Simulation summary

We ran PET-OMat-S (machine-learned potential) on δ-VN (remark: without LO-TO splitting) and found that its highest Γ-point phonon frequency is 353 cm⁻¹. We ran WC on B1 ScSe (under uniaxial strain of +1.6% in the [111] direction) and found that its density of electronic states g(E) within roughly 0.2 eV on either side of the Fermi level is 0.641 states/eV per atom, its ⟨vF⟩ is 6.204 10⁵ m/s, its strain-induced change in total energy is 1.234 meV/atom and its uniaxial tensile stress (negative in compression) is 1.006 GPa. We ran DFT (PBE) on TaPbS2 [P63/mmc] and found that its cell volume per atom is 22 Å³/atom. When GaAlO3 [R-3] (+2.4% uniaxial strain along [0001]) is calculated with PET-OMAD-S (machine-learned potential), the cell volume per atom is 9 Å³/atom. When HfZr2TiO8 [Cm] ((010) in-plane biaxial strain of +1.5%) is calculated with DFT (r2SCAN), the unit-cell edge length a is 11.28 angstrom, the lattice parameter b is 3.911 angstrom, the lattice parameter c is 8.005 angstrom, the volumetric mass density is 5.397 g cm⁻³, the ⟨dNN⟩ is 2.017 angstrom and the shortest Ti–neighbor distance in the first coordination shell is 1.950 angstrom. We ran DFT (PBE) on Be12Co [I4/mmm] and found that its density of electronic states g(E) within roughly 0.4 eV on either side of the Fermi level is 0.157 states/eV per atom. When BaCuSnTe4 [I-4] is calculated with PET-OMat-S (machine-learned potential), the ΔHf is -0.5 eV/atom. When SnGeSe2 [R-3m] ((11-20) in-plane biaxial strain of +3%) is calculated with DFT (PBE), the unit-cell edge length a is 4.209 angstrom, the lattice parameter c is 20.95 angstrom, the volumetric mass density is 5.549 g cm⁻³, the ⟨dNN⟩ is 2.910 angstrom, the shortest Ge–neighbor distance in the first coordination shell is 2.873 angstrom and the maximum first-shell Ge–neighbour separation r_max is 2.948 angstrom.